Simulation summary

According to DFT-r2SCAN, monoclinic Au2 Cu3 In1 Sn6 [Cm, #8] has a DOS within ~0.4 eV of E_F of 0.340 states/eV per atom.

At the BLYP level, a Fe-for-Nb substitution in A15 triniobium aluminide [Pm3̄n, #223] (1 in 24) shows a DOS within ~0.4 eV of E_F of 1.211 states/eV per atom.

At the DFT-PBEsol level, YCu4Zn2 [I4/mmm] shows a DOS within ~0.4 eV of E_F of 0.414 states/eV per atom.

At the DFT-r2SCAN level, a neutral F interstitial in MnZnFe4O8 [F-43m] (28-atom cell) shows a DOS within ~0.4 eV of E_F of 0.286 states/eV per atom, a spin polarization near the Fermi level of -25.05 %, a total spin moment m_s of the cell of 47.98 μ_B and a highest spin moment of any atom of 4.257 μ_B.

At the DFT-PBEsol level, the neutral Y vacancy (site 1 of 2) in monoclinic S2 Sb1 Te3 Y6 [C2/m, #12] (36-atom cell) shows a DOS within ~0.4 eV of E_F of 0.387 states/eV per atom.

At the DFT-PBEsol level, neutral vanadium on the Ta site (site 3 of 5) in trigonal C3 Ta5 V1 [P3m1, #156] (36-atom cell) shows a DOS within ~0.4 eV of E_F of 0.380 states/eV per atom.

At the r2SCAN+SOC level, cubic Hf1 V4 Zr1 [F4̄3m, #216] shows a DOS within ~0.4 eV of E_F of 1.958 states/eV per atom.

At the SG4 level, CaLaSe2 [I41/amd] shows a DOS within ~0.4 eV of E_F of 0.399 states/eV per atom.

According to DFT-HSE06, the neutral Al vacancy in orthorhombic Ag2 Al1 Ca5 [Fmmm, #69] (32-atom cell) has a DOS within ~0.4 eV of E_F of 0.566 states/eV per atom.

According to DFT-PBEsol, Mn substituting for Co in La2Co2Si [R-3m] (1 in 14) has a DOS within ~0.4 eV of E_F of 1.075 states/eV per atom, a spin polarization near the Fermi level of -2.40 %, a total spin moment m_s of the cell of 1.277 μ_B and a highest spin moment of any atom of 1.839 μ_B.

At the TM level, tetragonal Se1 Si2 Te1 Zr2 [P4mm, #99] shows a DOS within ~0.4 eV of E_F of 0.195 states/eV per atom.

According to DFT-HSE06, neutral Pd on the Cu site in cubic Al1 Cu1 Pd1 Rh1 [F4̄3m, #216] (32-atom cell) has a DOS within ~0.4 eV of E_F of 0.254 states/eV per atom.

According to DFT-r2SCAN, HfTiGe4 [C2/m] has a DOS within ~0.4 eV of E_F of 0.540 states/eV per atom.

According to DFT-r2SCAN, the neutral Ni vacancy (site 1 of 2) in tetragonal Co1 Cu1 Ni2 [I4̄m2, #119] (36-atom cell) has a DOS within ~0.4 eV of E_F of 0.923 states/eV per atom, a spin polarization near the Fermi level of -68.11 %, a total spin moment m_s of the cell of 28.5 μ_B and a highest spin moment of any atom of 2.059 μ_B.

According to DFT-HSE06, the neutral Zn vacancy in tetragonal Co2 Cr1 Zn2 [I4/mmm, #139] (25-atom cell) has a DOS within ~0.4 eV of E_F of 0.520 states/eV per atom.

According to DFT (LDA), SnSi5CGe5 [Pmm2] has a DOS within ~0.4 eV of E_F of 0.127 states/eV per atom.

At the DFT-r2SCAN level, a neutral Cu vacancy in NbPtCu [P-6m2] (36-atom cell) shows a DOS within ~0.4 eV of E_F of 0.595 states/eV per atom.

According to DFT-r2SCAN, a Hf-for-Ti substitution in tetragonal Cu4 In2 Mn1 Ti1 [P4/mmm, #123] (1 in 4) has a DOS within ~0.4 eV of E_F of 0.364 states/eV per atom, a spin polarization near the Fermi level of 7.22 %, a total spin moment m_s of the cell of 17.56 μ_B and a highest spin moment of any atom of 4.107 μ_B.

According to DFT-HSE06, the neutral Nb vacancy (site 1 of 2) in tetragonal Mo1 Nb5 Sn2 [P4̄m2, #115] (32-atom cell) has a DOS within ~0.4 eV of E_F of 0.656 states/eV per atom.

At the DFT-PBEsol level, a Ga-for-Si substitution (5-fold site) in tetragonal Pd4 Si3 Sr2 Zn1 [P4̄m2, #115] (16.7% Ga) shows a DOS within ~0.4 eV of E_F of 0.511 states/eV per atom.

According to r2SCAN+rVV10, a neutral Mo vacancy in MoMnCo2 [P4/mmm] (32-atom cell) (remark: doubtful) has a DOS within ~0.4 eV of E_F of 0.840 states/eV per atom, a spin polarization near the Fermi level of -13.99 %, a total spin moment m_s of the cell of 19.62 μ_B and a highest spin moment of any atom of 3.363 μ_B.

According to r2SCAN+rVV10, a Sn-for-Al substitution in cubic nickel(II) aluminate (NiAl₂O₄) [Fd3̄m, #227] (1 in 16) (remark: doubtful: the cells may be in different spin or electronic states, so their differences needn't come from the stated change) has a DOS within ~0.4 eV of E_F of 0.217 states/eV per atom and a highest spin moment of any atom of 1.609 μ_B.

According to DFT-r2SCAN, the neutral Mn vacancy (site 1 of 2) in tetragonal Mn3 N1 Pt1 [P4̄m2, #115] (40-atom cell) has a DOS within ~0.4 eV of E_F of 0.416 states/eV per atom, a spin polarization near the Fermi level of -1.09 %, a total spin moment m_s of the cell of 5.309 μ_B and a highest spin moment of any atom of 3.538 μ_B.

According to HSE06+D3(BJ), the neutral Se vacancy (site 4 of 4) in trigonal Pt5 Se8 Te2 [P3̄m1, #164] (45-atom cell) has a DOS within ~0.4 eV of E_F of 0.243 states/eV per atom.